{"formula": "C₁₂H₁₄N₄O₆Hg", "sg": "P1̄", "case": "on the lattice of C12H14N4O6Zn", "xc": "GW (G0W0@HSE06)", "computed energy band gap [eV]": 5.17}
{"formula": "Cd₃Sn₂Se₃TeS", "sg": "Cm", "case": "on the lattice of Cd3Zn2Se3TeS", "xc": "PBEsol", "hole effective mass (harmonic mean over directions) [m_0]": 0.531}
{"formula": "La₂PbI₂", "sg": "R3̄m", "xc": "LDA", "hole effective mass (harmonic mean over directions) [m_0]": 0.629}
{"formula": "Pb₂AlTaO₆", "sg": "P4/mmm", "case": "P4/mmm order with 67% unlike pairs", "xc": "r²SCAN", "total energy with respect to the Fm3̄m-ordered phase [meV atom⁻¹]": 41.93}
{"formula": "Sr3Bi2S4Te2", "sg": "R-3m", "xc": "HSE06+D3(BJ)", "volume [Å3/atom]": 27.8}
{"formula": "Y2HfZrZn12", "sg": "P-6m2", "xc": "r²SCAN", "reflectance R at λ = 589 nm [%]": 57.42, "index of refraction n for 589 nm light": 2.226, "589 nm extinction coefficient": 3.241, "index of refraction n for 193 nm light": 1.434, "193 nm extinction coefficient": 2.379}
{"formula": "Li₂PbF₆", "sg": "R3", "xc": "PBEsol+D3", "formation energy per atom [eV per atom]": -2.43}
{"formula": "RbKGeF6", "sg": "P312", "xc": "PET-MAD-S 1.6 (machine-learned potential)", "remark": "without LO-TO splitting", "highest optical phonon frequency at Γ [1/cm]": 589}